Computed values

Q: What does RPBE//r2SCAN+rVV10 give for the reaction H(g) → H(surface) on (10-10) face of wurtzite-phase ZnO, initially adsorbate-free, following hydrogen uptake of 11.9 atoms/nm² (1.34 nm² supercell) (remark: not checked against measurements)?
A: The mean reaction energy (from zero up to this coverage) is -2.46 eV.

Task: estimate the RPBE//r2SCAN+rVV10 result for the reaction O(surface) + Cl2(g) → 2 Cl(surface) + 1/2 O2(g) on initially bare monoclinic HfO2(-111), after replacing 6.9 O per nm² by 2 Cl each (1.31 nm² cell) (remark: not checked against measurements; a rebuilt layer, which a real surface needn't reach).
Answer: mean reaction energy (from zero up to this coverage) 0.28 eV

Task: estimate the r2SCAN+rVV10 result for the reaction H(g) → H(surface) on initially clean Ni(110) after adsorption of 1.5 H atoms per nm² (0.68 nm² supercell) (remark: this method missed its lab check; its electronic state is in doubt).
Answer: mean reaction energy (from zero up to this coverage) -2.81 eV

Task: estimate the rev-vdW-DF2//r2SCAN+rVV10 result for the reaction F(g) → F(surface) on initially clean Mo(100) after adsorption of 30.3 F atoms per nm² (0.79 nm² supercell) (remark: r2SCAN+rVV10 missed its lab check; a rebuilt layer, which a real surface needn't reach; its electronic state is in doubt; r2SCAN+rVV10's magnetism here may be an artefact).
Answer: mean reaction energy (from zero up to this coverage) -4.65 eV